compound & space group & case & method & remark & result \\
\hline
Ge(OH)$_{3}$-NH$_{2}$ + H$_{3}$O⁺ acid hydrolysis reaction (aq, Ge–N cleavage, cluster model of oxidized Ge nitride surface) & - & 3 further explicit waters, etchant at 1 mol/L, associative path & r²SCAN-D4/SMD//B3LYP-D4 & this method missed its lab check & G$_{rel}$ of the reactant complex (RC) at 25 °C, with the infinitely separated reactants set to zero -15.6 kJ/mol; free energy of the Ge–O bond-forming transition state TS1 relative to the isolated reactants at 25 °C -6.3 kJ/mol; G$_{rel}$ of the 1st intermediate (adduct, T = 25 °C, referenced to separated reactants) -33.1 kJ/mol; relative Gibbs energy of the adduct INT2 (25 °C, separated reactants as zero) -19.7 kJ/mol; free energy at 25 °C of the third activated complex (cleavage of the Ge-N bond) with the separated reactants taken as zero 11.9 kJ/mol; Gibbs free energy change from the separated reactants to the product complex at 25 °C -54.4 kJ/mol \\
HfBr$_{2}$⁺ formation from gas-phase HfOBr$_{2}$ (e⁻ + HfOBr$_{2}$ → HfBr$_{2}$⁺ + O + 2e⁻) & - & - & B2GP-PLYP-D3(BJ)//ωB97X-D3(BJ) & not checked against measurements & minimum energy thermochemically required for the reaction at 0 K 14.75 eV \\
bare Ge(100), with buckled dimers (p(2×2)) & - & surface Ge atom (bonded to 3 Ge, and to O of the adsorbate; 0.6 Å below the adsorbate-free surface's top heavy atom) beside intact adsorbed acetylacetone (enol), coverage 0.78 per nm² & PBEsol ΔSCF on r²SCAN+rVV10 geometries & a 3p hole stands in for the 3d one & germanium 3d5/2 ionisation energy referred to the adsorbate-free surface's vacuum level after calibration against a single measured line 34.16 eV; Ge 3d5/2 core-level shift with respect to the substrate line 0.33 eV \\
amorphous In-Ga-Zn oxide (In:Ga:Zn = 3:1:2) & - & O atom (bonded to 2 In and 2 Zn; 3.14 Å from the defect) at interstitial H (charge +1; as a hydroxyl; nearest metals In at 2.4 Å, In at 2.6 Å, In at 2.8 Å, In at 2.9 Å and In at 3.4 Å) & r2SCAN meta-GGA & not checked against measurements; a learned potential made the glass; without the cell's charged background, about 0.2 eV higher per unit of positive charge; with the core hole its sign may differ & O 1s BE shift (initial state only) vs. mean O BE of the defect-free film -0.06 eV; defect-induced initial-state shift in the O 1s binding energy of the same atom -0.25 eV \\
the gas-phase dissociative ionization e⁻ + SiH2I2 → SiHI2⁺ + H + 2 e⁻ & - & - & ωB97M-V//ωB97X-D3(BJ) & not checked against measurements & minimum energy thermochemically required for the reaction at 0 K 11.04 eV \\
aniline adsorbed on α-cristobalite SiO2(101) with 4.9 Si-CH3 per nm² & - & coverage 0.61 per nm², intact & r²SCAN+rVV10 & - & substrate deformation energy E$_{def}$,sub 0.05 eV; ΔE$_{def}$ of the adsorbate 0.01 eV; interaction energy of the deformed adsorbate and surface -0.59 eV; change in nonlocal dispersion energy on adsorption -0.30 eV \\
gas-phase silylation Ti(N(CH3)2)3Cp + SiH4 → Ti(N(CH3)2)2(SiH3)Cp + HN(CH3)2 & - & - & ωB97M-V//ωB97X-D3(BJ) & not checked against measurements & enthalpy of activation at 298 K (singlet pathway, from separated reactants) 123.1 kJ/mol \\
tungsten carbide (WC) & P$\bar{6}$m2 & random vacancies on the C sublattice, 2.9 per 100 lattice sites, or 6% of the C sites & r²SCAN on PBEsol geometries & - & estimated relative weight of W states in the Fermi-level PDOS 96 %; estimated relative weight of C states in the Fermi-level PDOS 4 % \\
InGaZnO4 & P2/m & Se on O's site, Ga and Zn ordered in rows, charge +1, spin 1/2, on the O site with 2 Ga and 2 Zn at a mean 2.03 Å, about Cs symmetry, nucleus: Se with 2 Ga at 2.33 Å and 2 Zn at 2.35 to 2.51 Å, part of the defect and with the most spin & DD-PBE0 on HSE06 geometries & this charge is never the stable one & local spin population from Voronoi analysis 0.559 electrons \\
amorphous In-Ga-Zn oxide (In:Ga:Zn = 2:2:1) & - & In atom (bonded to 6 O at 2.09 to 2.30 Å), defect-free, quenched sample 8 & HSE06 on r²SCAN geometries & such values missed their lab check, which had only other elements; a learned potential made the glass & ¹¹⁵In quadrupole coupling C_Q (eQV_zz/h) -202 MHz \\
bare TiN(100) versus amorphous SiO2 with 4.1 OH per nm² & - & initial uptake of tricarbonyl(trimethylenemethane)ruthenium after the inhibitor N,N-dimethylaniline (100 Pa; a full layer wherever it stays), precursor at 10 Pa & transition-state theory on r²SCAN+rVV10 (no better than guessing on published processes) & this method missed its lab check on sticking probabilities; first steps on ideal surfaces, not a film's selectivity; one patch of a glass that a learned potential made; the limits are for a further step that takes 1 s or no time; the reference surface relaxed to a lower form; the slab has a lower form; this approach missed its lab check on selectivity & lower limit of lg(r_TiN(100)/r_SiO$_{2}$) at 250 °C 3.7; lower limit of lg(r_TiN(100)/r_SiO$_{2}$) at 350 °C -16.8; upper limit of log10 of the uptake rate on TiN(100) over that on SiO$_{2}$ at 250 °C 8.7; upper limit of log10 of the uptake rate on TiN(100) over that on SiO$_{2}$ at 350 °C -7.4 \\
Ta-substituted SnO$_{2}$ (P42/mnm, 3.12% of the Sn sublattice, dopant concentration 8.6×10²⁰ cm⁻³) & - & periodic array of neutral dopants, at the undoped r2SCAN lattice, no spin-orbit coupling & HSE06 on r²SCAN geometries & this method missed its lab check & electron optical mass 0.364 m₀; unscreened Drude plasma energy 1.81 eV \\
CH3NCH2 adsorbed on Al/Ir-terminated IrAl(110) & - & - & rev-vdW-DF2 & - & d$_{min}$(C–Ir), adsorbate C to surface Ir 2.14 Å; d$_{min}$(N–Al), adsorbate N to surface Al 1.94 Å; d$_{min}$(N–Ir), adsorbate N to surface Ir 2.19 Å; largest C-H bond length inside the adsorbate 1.11 Å; C–N bond length in the adsorbate 1.47 Å \\
the gas-phase silylation Al(CH3)2Cl + SiHCl3 → Al(SiCl3)(CH3)2 + HCl & - & - & ωB97X-D3(BJ) & - & d(Al–Si) of the new bond in the first product 2.44 Å; Al–Si Mayer bond order in the first product (new bond) 0.79; partial atomic charge (Hirshfeld) on Al in product 1 0.52 e; length of the newly formed H–Cl bond in the second product 1.28 Å; MBO of the newly formed H–Cl bond in product 2 0.99 \\
P on Si's site with added H near the interface of HfO2/SiO2 on Si0.75Ge0.25(001) strained to Si & - & 3.1 Å into the Si0.75Ge0.25 from interface 1, the upper (001) face of Si0.75Ge0.25 against SiO2 & HSE06 hybrid DFT & one site in one model; its depth differs with its charge & total spin magnetic moment (q = +1) 1 μB; Hirshfeld spin population of the most spin-polarized atom, P, charge state +1 0.31 μB \\
the 180° domain wall on (21-30) in wurtzite MgS & - & an IDB* with a kink every 2½ cells, whose step moves those kinks, at -3% biaxial strain across the polar axis & LDA on r²SCAN+rVV10 geometries & not checked against measurements & σ$_{DW}$ 130.6 mJ/m²; domain-wall migration barrier per unit area 94.0 mJ/m² \\
amorphous Ga-Zn-O with Ga:Zn = 2:1 & - & Ga atom (neighbours O at 1.85, 1.85 and 1.95 Å; nearest metal Ga at 3.12 Å; 1.79 Å from the defect) with the most spin in its sphere at an O vacancy (charge +1; the missing O was bonded to 2 Ga and 1 Zn; nearest metals Ga at 1.8 Å, Zn at 2.4 Å, Ga at 3.0 Å, Ga at 3.1 Å and Ga at 3.2 Å) & LAK on r²SCAN geometries & not checked against measurements; a learned potential made the glass; the isotropic part lacks core polarization; this form is never the stable one in HSE06 & Ga-69 isotropic HFCC 3433 MHz; smallest-magnitude ⁶⁹Ga A-tensor principal value 3349 MHz; ⁶⁹Ga HFC tensor principal value of intermediate magnitude 3349 MHz; ⁶⁹Ga hyperfine principal value (largest in magnitude) 3601 MHz \\
Ru(0001) with one hcp-bound O atom per four top-layer Ru atoms (2×2 periodicity) & - & N atom (bonded to 2 H and C, and to Ru of the surface; donating 2 H bonds to O) of intact adsorbed tBuNH2, coverage 0.99 per nm² & RPBE ΔSCF on r²SCAN+rVV10 geometries & its lab check passed, but had no case like this & N 1s core-level binding energy relative to E$_{F}$ (calibrated against one experimental peak) 399.27 eV \\
Cu_i in amorphous Zn$_{2}$SiO$_{4}$ & - & Fermi level at mid-gap & PBEsol on r²SCAN geometries & not checked against measurements; a learned potential made the glass & minimum-energy charge state q 1 e \\
HfSiO$_{4}$ & I4$_{1}$/amd & ($\mathrm{V_{O}}$–$\mathrm{V_{O}}$) defect complex, charge 0, atom: Hf with 6 O at 2.10 to 2.30 Å, 2.2 Å from the defect & PBEsol ΔSCF on r²SCAN geometries & such values missed their lab check, which had only other elements; the frozen core may make Hf's shifts 10 to 20% too large & Hf 4f XPS chemical shift relative to the defect-free host -1.00 eV \\
Pt(MeCp)Me3 adsorbed on Si(100)-(2×1), with one Cl on each dimer atom & - & coverage 0.85 per nm², intact & HSE06-D3//r²SCAN+rVV10 & not checked against measurements & binding energy to the surface (negative if bound) -0.57 eV \\
free pair of neutral sulfur and platinum atoms & - & lowest electronic state found, the interaction energy over the bare nuclei's repulsion & scalar-relativistic r²SCAN & not checked against measurements & screening function of the repulsive pair potential at 0.7 Å 0.0222; screening function of the repulsive pair potential at 0.8 Å 0.0154; screening function of the repulsive pair potential at 0.9 Å 0.0105 \\
monoclinic ZrO2 & P21/c & interstitial H, charge -1, atom: O with 4 Zr at 2.10 to 2.32 Å, 2.2 Å from the defect & r²SCAN ΔSCF & such values missed their lab check & O 1s binding energy shift with respect to the corresponding site in the pristine bulk -0.50 eV; O 1s BE shift referenced to the mean over O sites in the pristine host -0.28 eV; initial-state O 1s binding-energy shift with respect to the corresponding site in the pristine crystal -0.45 eV; final-state contribution to the O 1s core-level shift relative to the same site in the perfect crystal -0.05 eV \\
HfO2/SiO2 on Si(110) & - & O atom (bonded to 3 Hf at 2.08 to 2.21 Å; 0.8 Å into the amorphous HfO2 from the SiO2/HfO2 interface nearest the channel's lower face) in a stack & PBEsol ΔSCF on HSE06 geometries & atoms' shifts narrowly missed their lab check; one small model of the interface; includes this model's interface dipole & O 1s binding energy minus its mean inside the amorphous SiO$_{2}$ on the top side of the channel -1.38 eV; initial-state term of the O 1s XPS chemical shift, measured from the mean peak position within the amorphous SiO$_{2}$ layer on the upper channel surface -0.23 eV; final-state term of ΔBE(O 1s) vs. avg. BE inside a-SiO$_{2}$ on the channel's top side -1.15 eV \\
gas-phase reaction SiCl3OH → SiCl2O + HCl & - & - & transition-state theory on r²SCAN-D4//ωB97M-V with Lindemann falloff & the same calculation in ωB97M-V missed its lab check on main-group rates; the saddle lies below the separated products & base-10 logarithm of the reaction rate constant in s⁻¹ at 300 °C in N$_{2}$ at 100 Pa -9.3 \\
ClF3 adsorbed on Mo(110), with half a layer of O in threefold hollows (2×1) & - & coverage 0.89 per nm², reacted: split into Cl (on Mo) and 3 × F (on Mo), 3 Cl-F bonds opened & r²SCAN+rVV10 & not checked against measurements & energy of reactive adsorption from the gas phase, negative for exothermic adsorption -12.30 eV \\
reaction Al(CH3CH(CH2)CH3)(dmap)* → Al(CH3CH(CH2)CH3)* + dmap* on Al/Ni-terminated NiAl(110) & - & dmap: 1-dimethylamino-2-propoxide & RPBE//rev-vdW-DF2 & this method puts whole depositions too far uphill & reaction energy with each species adsorbed separately 0.80 eV \\
first intermediate (INT1) of the SiF$_{3}$-OSiF$_{3}$ + HF$_{2}$⁻ reaction in water (Si–O bond cleavage, cluster model of SiO$_{2}$) & - & 3 further explicit waters, etchant at 1 mol/L, associative path; at this point: adduct & B3LYP-D4/C-PCM & - & silicon–oxygen separation along the bond to the leaving group 1.679 Å \\
alpha-Al$_{2}$O$_{3}$ & R$\bar{3}$c & ($\mathrm{C_{O}}$–$\mathrm{H_{i}}$) defect complex, charge 0, spin 1/2, about C1 symmetry, nucleus: O with 4 Al at 1.86 to 1.99 Å, 2.72 Å from the atom with the most spin & PBEsol on HSE06 geometries & - & isotropic hyperfine parameter a for ¹⁷O -10.7 MHz; axial component of the ¹⁷O hyperfine tensor, (A∥ − A$_{iso}$)/2 -7.01 MHz; electric quadrupole interaction constant eQV_zz/h of O-17 2.21 MHz; local spin population from Voronoi analysis 0.043 electrons \\
elementary step SiI$_{3}$* → SiI$_{2}$* + I* on the Ni-terminated (100) surface of δ-Ni$_{2}$Si (axes b < a < c) & - & - & harmonic transition-state theory on optB88-vdW//rev-vdW-DF2 & the same calculation in rev-vdW-DF2 missed its lab check on barriers; no saddle was found on the path & log10 of the forward rate coefficient in s⁻¹ at 200 °C 13.0; log10 of the forward rate coefficient in s⁻¹ at 300 °C 13.1; log10 of the forward rate coefficient in s⁻¹ at 400 °C 13.1 \\
ScF$_{3}$(100) slab at its fivefold-coordinated site & - & reaction Sc(acac)3* → Sc vacancy + Sc(acac)3(g) at a top Sc atom (originally bonded to 5 F), 1.62 nm² cell & rev-vdW-DF2//r²SCAN+rVV10 & not checked against measurements; a state may be metastable; includes a rearrangement of the surface; the vacancy's form may be peculiar to r2SCAN+rVV10 & ΔE$_{des}$ of the etch product 2.44 eV \\
F⁻ attack on SiHF$_{2}$-H in water with cleavage of the Si–H bond & - & 3 further explicit waters, etchant at 1 mol/L, associative path & DLPNO-CCSD(T)/CBS//B3LYP-D4 plus ωB97M-V/SMD solvation & this method missed its lab check; no saddle was found, so a constrained structure stands in for it & free energy of the Si–F bond-forming transition state TS1 relative to the isolated reactants at 25 °C 31.5 kJ/mol \\